DFT results

compound  space group  system  theory  remark  result
In<sub>3</sub>Al<sub>4</sub>P<sub>6</sub>As  No. 8  neutral indium monovacancy (V<sub>In</sub>) (site 3 of 3), 42-site supercell  DD-r2SCANH  doubtful  M<sub>tot</sub> per cell 3 Bohr magnetons
Sr<sub>3</sub>Al<sub>2</sub>MoO<sub>9</sub>  No. 164  nitrogen-for-oxygen substitution (N<sub>O</sub>) (next to 1 Al and 1 Mo), x_N = 11.1%  SOGGA  doubtful: the moment doesn't fit the electron count, so bands are partly filled on this k-mesh  M<sub>tot</sub> per cell 0.565 Bohr magnetons; maximum spin magnetic moment on a single atom 0.094 Bohr magnetons
trirutile-type nickel tantalate  -  sodium-for-tantalum substitution (Na<sub>Ta</sub>), 1-in-8 replacement  r2SCAN meta-GGA  -  M<sub>tot</sub> per cell 4 Bohr magnetons; maximum spin magnetic moment on a single atom 1.002 Bohr magnetons
thiodithiazyl dichloride (N<sub>2</sub>S<sub>3</sub>Cl<sub>2</sub>)  -  bromine-for-sulfur substitution (Br<sub>S</sub>) (site 3 of 3) in a sheet, 1-in-15 replacement  DFT-LDA  -  M<sub>tot</sub> per cell 1 Bohr magnetons; maximum spin magnetic moment on a single atom 0.270 Bohr magnetons
RbNiC<sub>2</sub>N<sub>2</sub>Cl  No. 139  neutral carbon on the chlorine site (C<sub>Cl</sub>), 28-site supercell  r2SCAN meta-GGA  -  M<sub>tot</sub> per cell 3 Bohr magnetons; maximum spin magnetic moment on a single atom 1.642 Bohr magnetons
monoclinic wolframite scandium niobate  -  germanium-for-niobium substitution (Ge<sub>Nb</sub>), 1-in-8 replacement  GGA-PBEsol  -  M<sub>tot</sub> per cell 1 Bohr magnetons; maximum spin magnetic moment on a single atom 0.224 Bohr magnetons
Sr<sub>2</sub>RuRhO<sub>6</sub>  No. 148  neutral oxygen monovacancy (V<sub>O</sub>), 30-site supercell  r2SCAN meta-GGA  -  M<sub>tot</sub> per cell 8.998 Bohr magnetons; maximum spin magnetic moment on a single atom 1.843 Bohr magnetons
MgCd2Zn3Te6  Pmm2  neutral Zn vacancy (site 3 of 3), 24-atom cell  GGA-PBEsol  doubtful  M<sub>tot</sub> per cell 0.148 Bohr magnetons; maximum spin magnetic moment on a single atom 0.037 Bohr magnetons
MgGeSn<sub>2</sub>O<sub>6</sub>  No. 146  indium-for-tin substitution (In<sub>Sn</sub>) (site 1 of 2), 1-in-8 replacement  r2SCAN meta-GGA  -  M<sub>tot</sub> per cell 0.999 Bohr magnetons; maximum spin magnetic moment on a single atom 0.101 Bohr magnetons
RbRuCl<sub>6</sub>  No. 166  fluorine-for-chlorine substitution (F<sub>Cl</sub>), 1-in-24 replacement  GGA-PBEsol  -  M<sub>tot</sub> per cell 0.000 Bohr magnetons; maximum spin magnetic moment on a single atom 1.649 Bohr magnetons
GaS  R-3m  Ru substituting for Ga, 1 in 14  TASK  -  M<sub>tot</sub> per cell 1 Bohr magnetons; maximum spin magnetic moment on a single atom 0.686 Bohr magnetons
LaYAl2O6  Imm2  neutral Y vacancy, 40-atom cell  r2SCAN meta-GGA  -  M<sub>tot</sub> per cell 3 Bohr magnetons; maximum spin magnetic moment on a single atom 0.411 Bohr magnetons
delafossite silver aluminate  No. 166  phosphorus-for-oxygen substitution (P<sub>O</sub>), 1-in-26 replacement  GGA-PBEsol  -  M<sub>tot</sub> per cell 1 Bohr magnetons; maximum spin magnetic moment on a single atom 0.315 Bohr magnetons
BaLa<sub>2</sub>S<sub>4</sub>  No. 122  potassium-for-barium substitution (K<sub>Ba</sub>), 1-in-4 replacement  r2SCAN+rVV10  doubtful  M<sub>tot</sub> per cell 0.927 Bohr magnetons
Cd<sub>3</sub>Hg<sub>3</sub>S<sub>4</sub>Se<sub>2</sub>  No. 156  neutral cadmium monovacancy (V<sub>Cd</sub>) (next to 3 S and 1 Se), 36-site supercell  HLE17  doubtful: the moment doesn't fit the electron count, so bands are partly filled on this k-mesh  M<sub>tot</sub> per cell 1.557 Bohr magnetons; maximum spin magnetic moment on a single atom 0.214 Bohr magnetons
In<sub>3</sub>Ga<sub>3</sub>As<sub>2</sub>Sb<sub>4</sub>  No. 156  neutral indium monovacancy (V<sub>In</sub>) (site 1 of 3), 36-site supercell  GGA-PBEsol  doubtful  M<sub>tot</sub> per cell 0.101 Bohr magnetons; maximum spin magnetic moment on a single atom 0.013 Bohr magnetons
Ag2PbMnCl6  R-3  neutral Ag vacancy, 30-atom cell  r2SCAN meta-GGA  -  M<sub>tot</sub> per cell 14 Bohr magnetons; maximum spin magnetic moment on a single atom 4.510 Bohr magnetons
hexagonal chromium disilicide  -  copper-for-silicon substitution (Cu<sub>Si</sub>), 1-in-18 replacement  rev-vdW-DF2  doubtful: the moment doesn't fit the electron count, so bands are partly filled on this k-mesh  M<sub>tot</sub> per cell 1.98 Bohr magnetons; maximum spin magnetic moment on a single atom 0.328 Bohr magnetons
Mg3BN3  P63/mmc  Ge substituting for B, 25% Ge  r2SCAN0  -  M<sub>tot</sub> per cell 1 Bohr magnetons; maximum spin magnetic moment on a single atom 0.221 Bohr magnetons
InAl3B2P6  P3m1  neutral B vacancy (site 1 of 2), 36-atom cell  GGA-PBEsol  doubtful: the moment doesn't fit the electron count, so bands are partly filled on this k-mesh  M<sub>tot</sub> per cell 0.622 Bohr magnetons; maximum spin magnetic moment on a single atom 0.128 Bohr magnetons
delafossite ScCuO<sub>2</sub>  No. 166  manganese-for-scandium substitution (Mn<sub>Sc</sub>), 1-in-13 replacement  r2SCAN meta-GGA  -  M<sub>tot</sub> per cell 4 Bohr magnetons; maximum spin magnetic moment on a single atom 3.729 Bohr magnetons
Bi2Si3O9  P63/m  Sr substituting for Bi, 1 in 4  r2SCAN meta-GGA  -  M<sub>tot</sub> per cell 1 Bohr magnetons; maximum spin magnetic moment on a single atom 0.165 Bohr magnetons
InAl<sub>6</sub>Sb<sub>7</sub>  No. 160  neutral aluminum monovacancy (V<sub>Al</sub>) (site 6 of 6), 42-site supercell  BEEF-vdW  doubtful: the moment doesn't fit the electron count, so bands are partly filled on this k-mesh  M<sub>tot</sub> per cell 0.866 Bohr magnetons; maximum spin magnetic moment on a single atom 0.093 Bohr magnetons
wurtzite cadmium selenide  No. 186  titanium-for-cadmium substitution (Ti<sub>Cd</sub>), x_Ti = 5.56%  GGA-PBEsol  doubtful: the moment doesn't fit the electron count, so bands are partly filled on this k-mesh  M<sub>tot</sub> per cell 1.75 Bohr magnetons; maximum spin magnetic moment on a single atom 1.282 Bohr magnetons
Sn<sub>4</sub>Ge<sub>4</sub>S<sub>3</sub>Se<sub>5</sub>  No. 6  antimony-for-selenium substitution (Sb<sub>Se</sub>) (site 4 of 5), 1-in-10 replacement  r2SCAN meta-GGA  doubtful  M<sub>tot</sub> per cell 0.001 Bohr magnetons; maximum spin magnetic moment on a single atom 0.000 Bohr magnetons
Cu2ZnSiS4  Pmn21  Fe substituting for Zn, 1 in 4  GGA-PBEsol  -  M<sub>tot</sub> per cell 4 Bohr magnetons; maximum spin magnetic moment on a single atom 2.976 Bohr magnetons
LiTl<sub>2</sub>SbCl<sub>6</sub>  No. 12  tin-for-antimony substitution (Sn<sub>Sb</sub>), 1-in-4 replacement  r2SCAN meta-GGA  -  M<sub>tot</sub> per cell 1 Bohr magnetons; maximum spin magnetic moment on a single atom 0.304 Bohr magnetons
CdGa<sub>2</sub>SnO<sub>6</sub>  No. 15  indium-for-tin substitution (In<sub>Sn</sub>), 1-in-4 replacement  r2SCAN+D3(BJ)-ATM  -  M<sub>tot</sub> per cell 1 Bohr magnetons; maximum spin magnetic moment on a single atom 0.252 Bohr magnetons
SrCaPI  R3m  La substituting for Ca, 1 in 7  WC  doubtful  M<sub>tot</sub> per cell 0.333 Bohr magnetons; maximum spin magnetic moment on a single atom 0.022 Bohr magnetons
CrPtPd6  P4/mmm  Ag substituting for Pt, 1 in 4  r2SCAN meta-GGA  doubtful  M<sub>tot</sub> per cell 8.944 Bohr magnetons
In6PAs5  R3  O substituting for As (site 2 of 3), 1 in 20  DFT-LDA  doubtful  M<sub>tot</sub> per cell 0.005 Bohr magnetons; maximum spin magnetic moment on a single atom 0.000 Bohr magnetons
MgHg<sub>4</sub>Zn<sub>3</sub>S<sub>8</sub>  No. 156  neutral mercury monovacancy (V<sub>Hg</sub>) (site 4 of 4), 48-site supercell  r2SCAN meta-GGA  doubtful: the moment doesn't fit the electron count, so bands are partly filled on this k-mesh  M<sub>tot</sub> per cell 0.526 Bohr magnetons; maximum spin magnetic moment on a single atom 0.174 Bohr magnetons